When La3MgZn8 intermetallic [R3m, #160] is calculated with r2SCAN, the width of the photon-energy range with hyperbolic dispersion is 0.00 eV and the average interband dielectric loss factor ε″ over the 800–2500 nm band is 68. When SrCaRhCu intermetallic [Amm2, #38] is calculated with r2SCAN, the width of the photon-energy range with hyperbolic dispersion is 0.00 eV and the average interband dielectric loss factor ε″ over the 800–2500 nm band is 31. When YPd2Si2 [I4/mmm] is calculated with r2SCAN, the width of the photon-energy range with hyperbolic dispersion is 0.00 eV and the average interband dielectric loss factor ε″ over the 800–2500 nm band is 27. We ran r2SCAN on Pd3CuTe (palladium copper telluride) [P21/m, #11] and found that its width of the photon-energy range with hyperbolic dispersion is 0.00 eV and its average interband dielectric loss factor ε″ over the 800–2500 nm band is 40. When Sc4MgAu5 intermetallic [P4/mmm, #123] is calculated with r2SCAN, the width of the photon-energy range with hyperbolic dispersion is 0.00 eV and the average interband dielectric loss factor ε″ over the 800–2500 nm band is 24. When Sc5Rh6Al intermetallic [Immm, #71] is calculated with r2SCAN, the width of the photon-energy range with hyperbolic dispersion is 0.00 eV and the average interband dielectric loss factor ε″ over the 800–2500 nm band is 49. We ran r2SCAN on Zr3IrS [Cmcm] and found that its width of the photon-energy range with hyperbolic dispersion is 0.00 eV and its average interband dielectric loss factor ε″ over the 800–2500 nm band is 38. When Nb5Pt4Au intermetallic [P4/mmm, #123] is calculated with r2SCAN, the width of the photon-energy range with hyperbolic dispersion is 0.00 eV and the average interband dielectric loss factor ε″ over the 800–2500 nm band is 39. When InGaSn3 intermetallic [P21/m, #11] is calculated with r2SCAN, the width of the photon-energy range with hyperbolic dispersion is 0.00 eV and the average interband dielectric loss factor ε″ over the 800–2500 nm band is 91. When Ca2Ag3Au intermetallic [Cm, #8] is calculated with r2SCAN, the width of the photon-energy range with hyperbolic dispersion is 0.00 eV and the average interband dielectric loss factor ε″ over the 800–2500 nm band is 26. When SrPd2Sb2 [P21/m] is calculated with r2SCAN, the width of the photon-energy range with hyperbolic dispersion is 0.00 eV and the average interband dielectric loss factor ε″ over the 800–2500 nm band is 35. When Mg3Rh2 intermetallic [P4/mbm, #127] is calculated with r2SCAN, the width of the photon-energy range with hyperbolic dispersion is 0.00 eV and the average interband dielectric loss factor ε″ over the 800–2500 nm band is 33. We ran r2SCAN on Pt2ZnIn2 intermetallic [Immm, #71] and found that its width of the photon-energy range with hyperbolic dispersion is 0.00 eV and its average interband dielectric loss factor ε″ over the 800–2500 nm band is 22. When LaPd2Cu3 [P6/mmm] is calculated with r2SCAN, the width of the photon-energy range with hyperbolic dispersion is 0.00 eV and the average interband dielectric loss factor ε″ over the 800–2500 nm band is 57. When Mg5PtAu2 intermetallic [Pbam, #55] is calculated with r2SCAN, the width of the photon-energy range with hyperbolic dispersion is 0.00 eV and the average interband dielectric loss factor ε″ over the 800–2500 nm band is 53. We ran r2SCAN on Bi1 Ge3 Sc8 Te4 [R-3m, #166] and found that its width of the photon-energy range with hyperbolic dispersion is 0.00 eV and its average interband dielectric loss factor ε″ over the 800–2500 nm band is 9.0. We ran r2SCAN on LaPt2CuZn intermetallic [I-4m2, #119] and found that its width of the photon-energy range with hyperbolic dispersion is 0.00 eV and its average interband dielectric loss factor ε″ over the 800–2500 nm band is 38. We ran r2SCAN on Ca2CuAg3 intermetallic [Fmmm, #69] and found that its width of the photon-energy range with hyperbolic dispersion is 0.28 eV and its average interband dielectric loss factor ε″ over the 800–2500 nm band is 13. We ran r2SCAN on MgAu2Ga2 intermetallic [P63/mmc, #194] and found that its width of the photon-energy range with hyperbolic dispersion is 0.00 eV and its average interband dielectric loss factor ε″ over the 800–2500 nm band is 28. When La2YMg6 intermetallic [P6/mmm, #191] is calculated with r2SCAN, the width of the photon-energy range with hyperbolic dispersion is 0.00 eV and the average interband dielectric loss factor ε″ over the 800–2500 nm band is 46. When TaNi2B2 (tantalum nickel boride) [Cmc21, #36] is calculated with r2SCAN, the width of the photon-energy range with hyperbolic dispersion is 0.00 eV and the average interband dielectric loss factor ε″ over the 800–2500 nm band is 42. We ran r2SCAN on Sc2Pd3Zn4 intermetallic [C2/m, #12] and found that its width of the photon-energy range with hyperbolic dispersion is 0.00 eV and its average interband dielectric loss factor ε″ over the 800–2500 nm band is 33. We ran r2SCAN on Ca2Pd5Sn intermetallic [I4mm, #107] and found that its width of the photon-energy range with hyperbolic dispersion is 0.00 eV and its average interband dielectric loss factor ε″ over the 800–2500 nm band is 43. When Ag2Ga2Bi intermetallic [P4/mbm, #127] is calculated with r2SCAN, the width of the photon-energy range with hyperbolic dispersion is 0.00 eV and the average interband dielectric loss factor ε″ over the 800–2500 nm band is 79.